Simulation summary

skutterudite RhAs3, As and Rh on each other's sites, charge: 0
functional: r²SCAN
energy to exchange two nearby atoms: 4.50 eV

Ba3Sc4O9 (R-3m, rhombohedral)
functional: r²SCAN
volume: 14.4 Å³/atom

Al2Ge2O7 (C2/c, monoclinic), V(Al) center
functional: r2SCAN with HSE06 band edges
remark: further charges may be stable
transition level above valence band (+2/+1): 1.21 eV
transition level below conduction band (+2/+1): 4.42 eV
transition level above valence band (+1/-1): 1.99 eV
transition level below conduction band (+1/-1): 3.63 eV
transition level above valence band (-1/-2): 2.27 eV
transition level below conduction band (-1/-2): 3.36 eV

1T-HfS2 (P-3m1), Ta on Hf's site
functional: HSE06
emission width at 300 K (hole capture at charge 0): 0.32 eV

TbAl2Si2 (P-3m1), (0001) surface, ending in Al over Si
functional: r²SCAN
work function: 4.21 eV

Heusler Ni2ZrAl (100), terminated by half a layer of Ni, with ZrAl beneath
functional: r²SCAN
work function: 4.34 eV

monoclinic ZrO2, F(i)–Sc(Zr) pair
functional: HSE06
remark: Sc_Zr–F_i(0) can rearrange into a lower defect; the host may rearrange around Sc_Zr–F_i(0); Sc_Zr–F_i can rearrange into a lower defect
metastable transition level above valence band (0/-1): 1.49 eV
metastable transition level below conduction band (0/-1): 3.72 eV

monoclinic As2Se3 (P21/c, monoclinic), P(Se) center, 4e site (0.13, 0.62, 0.6)
functional: HSE06
remark: further charges may be stable
transition level above valence band (+1/-1): 0.99 eV
transition level below conduction band (+1/-1): 1.09 eV

SnS2 (P-3m1)
functional: r2SCAN+rVV10
layer electron affinity: 5.16 eV
layer thickness between outermost nuclei: 2.93 Å
layer strain when freed: -0.2 %
layer spacing in the crystal: 5.97 Å
shortest contact between layers: 3.70 Å

monoclinic MnV2O6 (010), MnV2O6-terminated, with MnV2O6 beneath, from the bulk band edges
functional: r2SCAN+U
electron affinity: 4.70 eV

CoCrO4 (Cmcm), (112) surface, ending in O over O, O and CrO
functional: r2SCAN+U
surface energy: 0.57 J/m2

ZnAs (001) (Pbca, orthorhombic), Zn-terminated, with As beneath, from the bulk band edges
functional: r²SCAN
electron affinity: 4.05 eV

SrCuP (0001) (P63/mmc, hexagonal), terminated by half a layer of Sr, with CuP beneath
functional: r²SCAN
work function: 2.15 eV

Sc2Ge1.3Si0.7O7 (C2/m), random alloy
functional: r²SCAN
mean nearest neighbour distances (Ge–O): 1.74 Å
mean nearest neighbour distances (Si–O): 1.63 Å

Ba3SrBiO6 (11-20) (R-3, rhombohedral), Ba2O-terminated, with O beneath, from the bulk band edges
functional: r²SCAN
ionization potential: 2.32 eV

Sr2GaNbO6 (I4/m, tetragonal), H(i) center, in the growth environment that most promotes this defect
functional: r2SCAN with HSE06 band edges
formation energy with Fermi level at valence band top (charge +1): -1.31 eV
formation energy with Fermi level at valence band top (charge -1): 6.42 eV

cuprite Cu2O, V(O)–Mg(Cu) pair
functional: HSE06
remark: Mg_Cu–v_O(0) has rearranged away from the named sites
binding energy (positive if they attract) (Mg_Cu(0) + v_O(0) → Mg_Cu–v_O(0)): 0.37 eV

LiZnPO4·H2O (Pna21), (010) surface, ending in LiO2H over Zn, from the bulk band edges
functional: HSE06
electron affinity: 2.14 eV

(BixGa1−x)2Te3 (x = 0.7335) (R-3m, rhombohedral), random alloy
functional: r2SCAN+rVV10
remark: The cell didn't keep the structure that is given, since its atoms moved up to 1.1 Å from their sites, so its values are those of a distorted form
mixing energy: 4.2 meV/atom
interaction parameter: 0.054 eV per shared site
density: 7.01 g/cm³
volume above Vegard's law: 5.6 %

Se2O5 (10-1) (P21/c, monoclinic), terminated by half a layer of O, with O, O, SeO, half a layer of O and Se beneath
functional: r2SCAN+rVV10
surface energy: 0.19 J/m2

HoMgSn (110) (I4/mmm, tetragonal), Mg-terminated, with HoSn beneath and, on the other side, HoSn-terminated, with Mg beneath
functional: r²SCAN
mean surface energy: 1.02 J/m²
mean tensile surface stress averaged over directions: 0.7 N/m

Rh5Ga2As (Pbam), (010) surface, ending in RhAs over Rh
functional: r²SCAN
work function: 4.59 eV

monoclinic Sr2ScSbO6, Sc(Sb) center
functional: r2SCAN with HSE06 band edges
remark: further charges may be stable
transition level above valence band (-1/-2): 1.26 eV
transition level below conduction band (-1/-2): 4.45 eV

La2NbO5 (211) (I4/m, tetragonal), terminated by O (out of 4 O), with 3 O (out of 4 O) and Nb beneath, from the bulk band edges
functional: HSE06
electron affinity: 4.58 eV